Simulation summary

formula, case, theory, remark, "ε(+2/0) − E_VBM, In0.5Ga0.5As [eV]"
As_Al substitutional defect near the Al2O3/In0.5Ga0.5As(001) interface (cation-terminated In0.5Ga0.5As face), "3.2 Å into the amorphous Al2O3 from interface 1, the upper cation-terminated (001) face of In0.5Ga0.5As against Al2O3, at a site bonded to 4 O", HISS, one site in one model; not converged with the cell's size; the same calculation in HSE06 missed its lab check, 0.09